DFT results

Crystal & System & Functional & Remark & Result \\
\hline
fcc Cu(111) / one sheet of 2H-MoS2 / fcc Cu(111) junction & listed from the bottom up, matched at 19:12:19 surface cells, strained by up to 0.1%, each crystal's close-packed rows turned from the last one's by 7° then 7°, the two leads twinned, taking the sheet's zigzag rows & PBEsol + Landauer transport & the same calculation in r2SCAN missed its lab check on sharp joins of pure metals; an idealized interface & ASR (area-specific resistance) 2.54 fΩ m²; mean electron reflection probability 74.0 %; area-normalised Landauer conductance, G/A 0.2913 ×10¹⁵ S/m² \\
Σ7 (0001) twist grain boundary in hcp Re & - & LAK + Landauer transport & the same calculation in r2SCAN missed its lab check & ASR (area-specific resistance) 0.622 fΩ m²; mean electron reflection probability 47.6 %; area-normalised Landauer conductance, G/A 0.7658 ×10¹⁵ S/m² \\
Rh-substituted (Al site) asymmetric 52.2° Σ75 (3 $\bar{4}$ 0)/(2 $\bar{1}$1 10) boundary in RhAl (CsCl type) & lowest-energy candidate structure, antisites per unit area: 1.5 nm⁻² & LAK + Landauer transport & the same calculation in r2SCAN missed its lab check on pure metals' clean boundaries & ASR (area-specific resistance) 4.80 fΩ m²; ⟨R⟩ for electrons impinging from the (3 $\bar{4}$ 0) grain 66.2 %; ⟨R⟩ for electrons impinging from the (2 $\bar{1}$1 10) grain 65.9 %; area-normalised Landauer conductance, G/A 0.1376 ×10¹⁵ S/m² \\
the Σ11 (332)[1-10] symmetric tilt grain boundary in fcc Cu & - & LAK + Landauer transport & the same calculation in r2SCAN missed its lab check & ASR (area-specific resistance) 0.188 fΩ m²; mean electron reflection probability 17.4 %; area-normalised Landauer conductance, G/A 0.9256 ×10¹⁵ S/m² \\
the (32-53) twin boundary in WC-type WC & - & PBEsol + Landauer transport & the same calculation in r2SCAN missed its lab check on pure metals' clean boundaries & ASR (area-specific resistance) 6.01 fΩ m²; mean electron reflection probability 64.9 %; area-normalised Landauer conductance, G/A 0.1080 ×10¹⁵ S/m² \\
the Σ15 (5-12)[11-2] symmetric tilt grain boundary in bcc Mo & - & LAK + Landauer transport & the same calculation in r2SCAN missed its lab check & ASR (area-specific resistance) 0.959 fΩ m²; mean electron reflection probability 53.0 %; area-normalised Landauer conductance, G/A 0.5524 ×10¹⁵ S/m² \\
bcc Mo(110) / 4 atomic planes of bcc Ta(110) / hcp Ru(0001) junction & layers given from bottom to top, coincidence supercell of 5:5:6 surface cells, strain ≤ 2.6%, close-packed directions rotated by 0° then 19° from one crystal to the next & r2SCAN + Landauer transport & this method missed its lab check on sharp joins of pure metals; an idealized interface & ASR (area-specific resistance) 1.75 fΩ m²; mean electron reflection probability for incidence from the lower Mo 63.9 %; mean electron reflection probability for incidence from the upper Ru 76.5 %; area-normalised Landauer conductance, G/A 0.4009 ×10¹⁵ S/m² \\
twin boundary in MoP (WC-type, twin plane (40$\bar{4}$1)) & - & PBEsol + Landauer transport & the same calculation in r2SCAN missed its lab check on pure metals' clean boundaries & ASR (area-specific resistance) 3.20 fΩ m²; mean electron reflection probability 66.7 %; area-normalised Landauer conductance, G/A 0.2085 ×10¹⁵ S/m² \\